Computed values

We ran PET-OMat-S (machine-learned potential) on a neutral aluminum monovacancy (VAl) in Fe2GaAl [Fm-3m] (32-atom supercell, referenced to the pure elements) and found that its ΔEf is 1.94 eV.
We ran SevenNet-0 (machine-learned potential) on neutral sulfur on the palladium site (S_Pd) in VPdS2 [P-6m2] (36-atom supercell, referenced to the pure elements) and found that its ΔEf is 0.45 eV.
We ran PET-OMAD-S (machine-learned potential) on a neutral Se vacancy (site 3 of 4) in Pb7SnSe8 [P-1] (32-atom cell, from the pure elements) and found that its ΔEf is 2.16 eV.
When a neutral S-on-Te antisite in Cd4S3Te [Pm] (32-atom cell, from the pure elements) is calculated with HSE06 (remark: doubtful: it includes the strain energy of another functional's geometry), the ΔEf is -0.59 eV.
When a neutral gallium monovacancy (VGa) (site 2 of 3) in Ga3Al3N5P [Pm] (24-atom supercell, referenced to the pure elements) is calculated with r2SCAN+rVV10, the ΔEf is 2.34 eV.
When a neutral oxygen monovacancy (VO) (site 1 of 4) in BaThP2O8 [C2/c] (48-atom supercell, referenced to the pure elements) is calculated with SevenNet-0 (machine-learned potential), the ΔEf is 4.77 eV.
We ran PBEsol on a neutral F vacancy (site 3 of 3) in AgSnF6 [P-1] (32-atom cell, from the pure elements) and found that its ΔEf is 1.81 eV.
We ran HSE06 on a neutral gallium monovacancy (VGa) in RbGaBiH [P3m1] (36-atom supercell, referenced to the pure elements) (remark: doubtful: it includes the strain energy of another functional's geometry) and found that its ΔEf is 1.67 eV.
We ran r2SCAN+D3(BJ) on a neutral In vacancy (next to 1 P and 3 Sb) in In2Al2PSb3 [Pm] (32-atom cell, from the pure elements) and found that its ΔEf is 1.84 eV.
When neutral copper at an interstitial site (Cu_i) in Hf4TaSe10 [C2/m] (30-atom supercell, referenced to the pure elements) is calculated with MACE-MPA-0 (machine-learned potential) (remark: doubtful: it includes the strain energy of another functional's geometry), the ΔEf is 0.28 eV.
We ran r²SCAN on a neutral yttrium monovacancy (VY) (site 1 of 3) in MgY3Ag4 [P4/mmm] (32-atom supercell, referenced to the pure elements) and found that its ΔEf is 1.79 eV.
When neutral hydrogen at an interstitial site (H_i) in Cd6SnO8 [Fm-3m] (30-atom supercell, referenced to the pure elements) is calculated with N12 (remark: doubtful), the ΔEf is -0.01 eV.